Simulation summary

Calculations on NiCoC2O6 (space group R-3) ((10-10)-plane biaxial strain: -0.8%) with PBE yield a net moment of 0.10 μB per atom. Calculations on Pd6FeMn (space group P4/mmm) with PW91 yield a net moment of 1.10 μB per atom. Experimentally, unstrained Fe2Y (Fd-3m) has a saturation moment per atom of 0.967 μB (0 K). With PBEsol, we obtain for Fe2Y (space group P6_3/mmc) (+2.25% (0001) biaxial strain, out-of-plane dimension fixed) a net moment of 1.05 μB per atom. Calculations on Ga10Pt3Gd2 (space group P4/mbm) with PBE+U yield a net moment of 0.00 μB per atom.